Calculated properties

We ran r2SCAN+rVV10 on rescaled PBEsol geometries on the step running along the [0001] direction on the (10-10) facet of hexagonal Co (P6_3/mmc) (unreconstructed, terrace ending in a close pair of planes, one layer high, from the vicinal (2-1-10) surface with terraces 3.7 Å wide, second lowest-energy edge termination in PBEsol, whose least coordinated atom is Co with 5 neighbours) (remark: such dipoles came out smaller than the few measured ones) and found that its step-edge dipole p_step per unit cell along the step (positive if the work function drops) is 0.294 D.